r2SCAN meta-GGA run on Fe3Te8 [R-3], Mn atom occupying a Fe lattice site, 1 in 9 (remark: doubtful) finished: spin polarisation near the Fermi level = 16.83 %
r2SCAN+rVV10 run on Sb2CrS6 [P-1] (remark: doubtful: the average over energy may be far from the value at the Fermi level itself, and can even change the other way) finished: spin polarisation near the Fermi level = -14.92 %
DFT (PBEsol) run on plutonium monosilicide [Pnma], Ge atom occupying a Si lattice site, 25% Ge finished: spin polarisation near the Fermi level = 82.96 %, net spin magnetisation per cell = 23.03 μB, largest on-site spin moment = 4.957 μB
DFT-LDA run on ordered CoTeCl0.5Br0.5 [Pmm2], neutral missing Te atom (site 2 of 2), 24-atom cell finished: spin polarisation near the Fermi level = -39.93 %, net spin magnetisation per cell = 5.589 μB, largest on-site spin moment = 1.661 μB
HISS run on BiInCuCo(010) surface [Pmc21], 5.5 Å film (remark: doubtful) finished: spin polarisation near the Fermi level = 9.44 %
r2SCAN+rVV10 run on NiPt6Mg5 [Immm], neutral Ni antisite on the Mg site (site 1 of 3), 36-atom cell finished: spin polarisation near the Fermi level = -37.18 %, net spin magnetisation per cell = 3.901 μB, largest on-site spin moment = 0.948 μB
DFT (PBEsol) run on Sc3RhCo2 [P4/mmm] finished: spin polarisation near the Fermi level = 24.92 %, largest on-site spin moment = 0.321 μB
DFT (PBEsol) run on ZnCo3(110) surface [P4/mmm], 3.6 Å film (remark: doubtful) finished: spin polarisation near the Fermi level = -69.42 %
DFT (PBEsol) run on MnPdCaGe2(100) surface [I-4m2], 8.3 Å film (remark: doubtful) finished: spin polarisation near the Fermi level = 27.12 %
HSE06 hybrid DFT run on NaCl-type gadolinium monobismuthide (remark: doubtful) finished: spin polarisation near the Fermi level = 28.17 %
r2SCAN meta-GGA run on L12 TaCo3 [Pm-3m], Cr substituting for Co, 1 in 24 finished: spin polarisation near the Fermi level = -61.35 %, largest on-site spin moment = 2.651 μB
r2SCAN+rVV10 run on Co2MnSi [P4/mmm] (remark: doubtful: the average over energy may be far from the value at the Fermi level itself, and can even change the other way) finished: spin polarisation near the Fermi level = 90.26 %
HSE06 hybrid DFT run on Sc5RhIn4 [P4/mmm], (101) surface, 12.5 Å film (remark: doubtful) finished: spin polarisation near the Fermi level = -4.75 %
DFT-LDA run on manganous oxide [P-62m] (remark: doubtful) finished: spin polarisation near the Fermi level = 17.86 %
HISS run on CuCo3Nb2 [R-3m], neutral Co antisite on the Nb site, 24-atom cell finished: spin polarisation near the Fermi level = 14.33 %, largest on-site spin moment = 2.095 μB
DFT (PBEsol) run on Pt2CoZr(100) surface [I4/mmm], 3.9 Å film (remark: doubtful) finished: spin polarisation near the Fermi level = -27.41 %
DFT (PBEsol) run on Ti2FeAl3 [P63/mmc], Mn substituting for Fe, 16.7% Mn (remark: doubtful: the cells may be in different spin or electronic states, so their differences needn't come from the stated change) finished: spin polarisation near the Fermi level = 1.49 %, net spin magnetisation per cell = 1.389 μB, largest on-site spin moment = 0.967 μB
HSE06 hybrid DFT run on PbCoIrO6 [P312], neutral Co self-interstitial, 27-atom cell finished: spin polarisation near the Fermi level = -12.22 %, net spin magnetisation per cell = 5.001 μB, largest on-site spin moment = 0.832 μB
r2SCAN meta-GGA run on rock salt scandium monosulphide, Cr atom occupying a Sc lattice site, 1 in 16 finished: spin polarisation near the Fermi level = 1.55 %
DFT (PBEsol) run on CoPt, (001) film, about 7 Å thick, with Rh for the outermost Pt finished: spin polarisation near the Fermi level = -31.38 %, largest on-site spin moment = 1.884 μB
HSE06 hybrid DFT run on Ag2Au8Cr(010) surface [P-1], 9.8 Å film (remark: not the ground state) finished: spin polarisation near the Fermi level = 11.24 %, largest on-site spin moment = 4.117 μB
r2SCAN meta-GGA run on Fr2RuF6 [P-3m1] finished: spin polarisation near the Fermi level = -100 %, largest on-site spin moment = 1.327 μB
r2SCAN meta-GGA run on Al7Ni4Co3 [P4mm], Fe atom occupying an Al lattice site (site 1 of 7), 7.14% Fe finished: spin polarisation near the Fermi level = -5.25 %, largest on-site spin moment = 3.095 μB
MVS run on Fe2Hf3Si4 [C2/m], neutral Fe-on-Si antisite (next to 1 Fe and 2 Si), 36-atom cell finished: spin polarisation near the Fermi level = -20.76 %, largest on-site spin moment = 2.160 μB